First-principles data

At the HSEsol level, orthorhombic K2CuNbS4 (Fddd, no. 70) (remark: without LO-TO splitting) shows a top optical phonon of 468 cm-1. At the a photodiode's simulation (drift-diffusion, with HSE06's gap and carriers and r²SCAN's spectrum) level, AgBi3O6 (P2/m) shows a bandwidth-efficiency product of 0.00 GHz and a quantum efficiency at 850 nm of 0.00 %. According to Boltzmann equation in r²SCAN, monoclinic MgB2O4 (P21/c, no. 14) (temperature: 300) has a mean lattice thermal conductivity in r2SCAN at 300 K of 3.57 W/(m K), a lattice thermal conductivity in its worst direction at 300 K by the Boltzmann equation in r2SCAN of 3.15 W/(m K), a ratio of the best direction's lattice thermal conductivity to the worst's at 300 K by the Boltzmann equation in r2SCAN of 1.22, a mean width of the phonons, as a share of their frequency, at 300 K by the Boltzmann equation in r2SCAN of 2.32 % and a share of the lattice thermal conductivity that is tunnelling between modes at 300 K by the Boltzmann equation in r2SCAN of 29.42 %. At the r²SCAN, for the best-conducting or the mean polarisation level, SrCa2Zn4 (Immm) (remark: above a zero of ε1 at 3.47 eV that is too damped to count) shows an energy of the lowest plasmon for the best-conducting or the mean polarisation of 10.37 eV. According to HSE06, with r²SCAN's spin-orbit correction, chalcopyrite ZnSiAs2 (I-42d) has a calculated band gap in the photodiode of 1.69 eV. According to r²SCAN+rVV10, a (210) slab of B20 RuGe has a surface energy of 2.11 J/m2. According to r2SCAN meta-GGA, Y5Ir2O12 (C2/m) has an energy of formation of -2.87 eV/atom. At the r2SCAN meta-GGA level, tetragonal Li4RhH4 (I4/m, no. 87) shows an energy of formation of -0.46 eV/atom.